* Ni4TiHf2Ge4 [Immm, No. 71], uniaxially strained by +1.6% along [010]: DFT-HSE06 calculated energy band gap 0.0 eV
* SnZrCa2PN3 [Pm, No. 6]: DFT-PBEsol calculated energy band gap 0.0 eV
* Ni6CoMn [Pmm2, No. 25]: MEAM (force field) bulk modulus B_0 187 GPa
* BiSrCs [P4/nmm, No. 129], at 2 GPa: HSEsol (remark: doubtful) harmonic average of the effective mass of holes over crystal directions 0.881 m₀
* TaLi3S3Te [R3m, No. 160]: DFT-r2SCAN formation energy per atom -1.2 eV/atom
* TiZr2HfTe8 [P2/m, No. 10], at 8 GPa: r²SCAN+D3(BJ) distance from hafnium to the furthest atom in its first coordination sphere 2.796 Å, relative change in volume ΔV/V_0 -15.55 %
* MnPt3Ni4 [P4/mmm], +1% biaxial strain in the (001) plane: DFT (LDA) (remark: not the ground state) net magnetic moment μ 0.6 Bohr magnetons per atom
* C4H5N3O5 [P-1, No. 2], -1.2% equibiaxial strain in (001): SOGGA (remark: doubtful) harmonic average of the effective mass of holes over crystal directions 3.705 m₀